Simulation summary

With r2SCAN+rVV10, we obtain for C12H19Cl3O3Si2 (#2) a density-of-states mass of conduction electrons of 6.7 m0, a 300 K effective density of conduction-band states NC of 4.4e+20 cm⁻³, a splitting between the lowest and second-lowest conduction bands of 0.01 eV, a hole effective mass of 9.9 m0, a hole DOS effective mass of 6.9 m0 and a 300 K effective density of valence-band states NV of 4.5e+20 cm⁻³. With r2SCAN, we obtain for Sr2Ir(OH)8 (#14) a B/G ratio of 1.96, a speed of sound (longitudinal) of 4.67 km s⁻¹, a S-wave velocity VS of 2.58 km s⁻¹, a mean acoustic wave velocity of 2.87 km s⁻¹, a Debye temperature θD of 403 K and a glass limit of κ_lat of 1.2 W/m-K. With r2SCAN, we obtain for Ti3Si (I-4) a Drude plasma energy ħΩ_p of 1.49 eV, an rms electron group velocity at EF of 1.26 ×10⁵ m/s, an electrical resistivity times electron MFP of 30.5 ×10⁻¹⁶ Ω m², a minimum plasma frequency of 1.31 eV, an ωp,max of 1.79 eV and a resistivity–mean free path product along the best axis of 21.2 ×10⁻¹⁶ Ω m². Calculations on Zr3Ni2In3 (P-62m) with r2SCAN (remark: metallic, and in good metals electrons carry most of the heat) yield a B/G ratio of 2.15, a speed of sound (longitudinal) of 4.92 km s⁻¹, a S-wave velocity VS of 2.64 km s⁻¹, a mean acoustic wave velocity of 2.94 km s⁻¹, a Debye temperature θD of 328 K and a glass limit of κ_lat of 0.79 W/m-K. With r2SCAN+rVV10, we obtain for C15H11NO4 (#2) a band-gap shift per unit pressure of -174 meV/GPa, a theoretical ∂Eg/∂(ln V) of 2.44 eV, a theoretical rate of change of the minimum vertical gap with the natural logarithm of volume of 2.42 eV and a bulk modulus of 14.0 GPa. Calculations on the Fe-Ni-Pt compound Fe5NiPt2 (#55) with r2SCAN yield a ⟨V_Bader⟩(Fe) of 10.8 Å3, a ⟨V_Bader⟩(Ni) of 11.3 Å3 and a ⟨V_Bader⟩(Pt) of 18.8 Å3. Calculations on the Sc-Hf-Pd compound Sc5HfPd4 (#123) with r2SCAN yield a density of states at the Fermi level with spin-orbit coupling of 0.71 per eV per atom. With r2SCAN, we obtain for potassium lanthanum neptunium oxide (K4LaNp3O12) (#229) a theoretical E_gap of 0.4 eV.